Al0.65Si0.35O1.675 glass / r2SCAN+rVV10 (remark: a learned potential made the glass) / average BEC of Al 2.77 e / average BEC of O -1.74 e / average BEC of Si 3.17 e
Si-N-H glass (35 at.% N and 25 at.% H, balance Si, density 2.564 g/cm³) / r2SCAN+rVV10 (remark: a learned potential made the glass) / average BEC of H -0.50 e / average BEC of N -2.61 e / average BEC of Si 2.60 e
Ta0.74Si0.26O2.37 glass / r2SCAN+rVV10 (remark: a learned potential made the glass) / average BEC of O -2.25 e / average BEC of Si 3.88 e / average BEC of Ta 5.85 e
amorphous Hf51La37Ti12 oxide / r2SCAN+rVV10 (remark: a learned potential made the glass) / average BEC of Hf 4.90 e / average BEC of La 4.26 e / average BEC of O -2.54 e / average BEC of Ti 4.38 e
Al0.73Zr0.27O1.635 glass / r2SCAN+rVV10 (remark: a learned potential made the glass) / average BEC of Al 2.90 e / average BEC of O -2.07 e / average BEC of Zr 4.74 e
Sn0.56Si0.3Al0.14O1.93 glass / r2SCAN+rVV10 (remark: a learned potential made the glass) / average BEC of Al 2.91 e / average BEC of O -1.88 e / average BEC of Si 3.40 e / average BEC of Sn 3.94 e
Si0.76Sr0.14Al0.05B0.05O1.81 glass / r2SCAN+rVV10 (remark: a learned potential made the glass) / average BEC of Al 2.64 e / average BEC of B 2.22 e / average BEC of O -1.65 e / average BEC of Si 3.16 e / average BEC of Sr 2.42 e
Ta0.72Al0.28O2.22 glass / r2SCAN+rVV10 (remark: a learned potential made the glass) / average BEC of Al 3.26 e / average BEC of O -2.29 e / average BEC of Ta 5.78 e
amorphous Ta60La24Al16 oxide / r2SCAN+rVV10 (remark: a learned potential made the glass) / average BEC of Al 3.11 e / average BEC of La 4.38 e / average BEC of O -2.37 e / average BEC of Ta 5.72 e
Zn0.43Sn0.37In0.2O1.47 glass / r2SCAN+rVV10 (remark: a learned potential made the glass) / average BEC of In 3.28 e / average BEC of O -2.10 e / average BEC of Sn 4.03 e / average BEC of Zn 2.19 e
Zr0.36La0.26Si0.26Ti0.12O1.87 glass / r2SCAN+rVV10 (remark: a learned potential made the glass) / average BEC of La 4.23 e / average BEC of O -2.31 e / average BEC of Si 3.41 e / average BEC of Ti 4.43 e / average BEC of Zr 4.99 e
Zn0.74Si0.26O1.26 glass / r2SCAN+rVV10 (remark: a learned potential made the glass) / average BEC of O -1.86 e / average BEC of Si 3.15 e / average BEC of Zn 2.06 e
Ge0.08Si0.36Se0.56 glass / r2SCAN+rVV10 (remark: a learned potential made the glass) / average BEC of Ge 1.19 e / average BEC of Se -1.28 e / average BEC of Si 1.73 e
Hf0.85Si0.1Al0.05O1.975 glass / r2SCAN+rVV10 (remark: a learned potential made the glass) / average BEC of Al 3.09 e / average BEC of Hf 4.95 e / average BEC of O -2.39 e / average BEC of Si 3.59 e
Sn0.68Zn0.23Hf0.09O1.77 glass / r2SCAN+rVV10 (remark: a learned potential made the glass) / average BEC of Hf 4.84 e / average BEC of O -2.10 e / average BEC of Sn 4.09 e / average BEC of Zn 2.21 e
Hf0.57Mg0.43O1.57 glass / r2SCAN+rVV10 (remark: a learned potential made the glass) / average BEC of Hf 4.75 e / average BEC of Mg 2.13 e / average BEC of O -2.31 e
SiBOxNy glass (Si:B = 61:39, O:N = 77:23) / r2SCAN+rVV10 (remark: a learned potential made the glass) / average BEC of B 2.11 e / average BEC of N -1.93 e / average BEC of O -1.66 e / average BEC of Si 3.22 e
Zn0.5Ge0.3W0.2O1.7 glass / r2SCAN+rVV10 (remark: a learned potential made the glass) / average BEC of Ge 3.49 e / average BEC of O -1.88 e / average BEC of W 5.02 e / average BEC of Zn 2.25 e
amorphous Ge15Te45Se40 / r2SCAN+rVV10 (remark: a learned potential made the glass) / average BEC of Ge 2.56 e / average BEC of Se -1.42 e / average BEC of Te 0.41 e
Sn0.54Zn0.23Zr0.14W0.09O1.86 glass / r2SCAN+rVV10 (remark: a learned potential made the glass) / average BEC of O -2.13 e / average BEC of Sn 4.16 e / average BEC of W 5.43 e / average BEC of Zn 2.26 e / average BEC of Zr 5.13 e
Ti0.61Nb0.39O2.195 glass / r2SCAN+rVV10 (remark: a learned potential made the glass) / average BEC of Nb 6.44 e / average BEC of O -2.62 e / average BEC of Ti 5.29 e
amorphous Nb83Ta17 oxide / r2SCAN+rVV10 (remark: a learned potential made the glass) / average BEC of Nb 6.44 e / average BEC of O -2.56 e / average BEC of Ta 6.51 e
Hf0.31Ti0.27Zr0.27Y0.15O1.925 glass / r2SCAN+rVV10 (remark: a learned potential made the glass) / average BEC of Hf 5.09 e / average BEC of O -2.55 e / average BEC of Ti 4.91 e / average BEC of Y 4.04 e / average BEC of Zr 5.28 e
amorphous Hf50Nb37Ta13 oxide / r2SCAN+rVV10 (remark: a learned potential made the glass) / average BEC of Hf 5.24 e / average BEC of Nb 5.72 e / average BEC of O -2.42 e / average BEC of Ta 5.68 e
Al0.5Nb0.35Ti0.15O1.925 glass / r2SCAN+rVV10 (remark: a learned potential made the glass) / average BEC of Al 3.18 e / average BEC of Nb 5.60 e / average BEC of O -2.20 e / average BEC of Ti 4.55 e
Ti0.51Pb0.4Nb0.09O1.645 glass / r2SCAN+rVV10 (remark: a learned potential made the glass) / average BEC of Nb 5.67 e / average BEC of O -2.63 e / average BEC of Pb 3.29 e / average BEC of Ti 4.84 e
SiYOxNy glass (Si:Y = 69:31, O:N = 50:50) / r2SCAN+rVV10 (remark: a learned potential made the glass) / average BEC of N -2.42 e / average BEC of O -2.09 e / average BEC of Si 3.16 e / average BEC of Y 3.67 e
Ta0.72Hf0.15Zr0.13O2.36 glass / r2SCAN+rVV10 (remark: a learned potential made the glass) / average BEC of Hf 5.43 e / average BEC of O -2.51 e / average BEC of Ta 6.17 e / average BEC of Zr 5.42 e
Sn0.62Zn0.38O1.62 glass / r2SCAN+rVV10 (remark: a learned potential made the glass) / average BEC of O -2.06 e / average BEC of Sn 4.02 e / average BEC of Zn 2.23 e
Si0.65Y0.24Al0.11O1.825 glass / r2SCAN+rVV10 (remark: a learned potential made the glass) / average BEC of Al 2.79 e / average BEC of O -1.79 e / average BEC of Si 3.23 e / average BEC of Y 3.57 e
In0.61Ga0.32Zn0.07O1.47 glass / r2SCAN+rVV10 (remark: a learned potential made the glass) / average BEC of Ga 2.94 e / average BEC of In 3.24 e / average BEC of O -2.09 e / average BEC of Zn 2.17 e
Si–B–C glass (19 at.% Si, 28 at.% B and 53 at.% C, density 2.455 g/cm³) / r2SCAN+rVV10 (remark: a learned potential made the glass) / average BEC of B 1.24 e / average BEC of C -1.57 e / average BEC of Si 2.53 e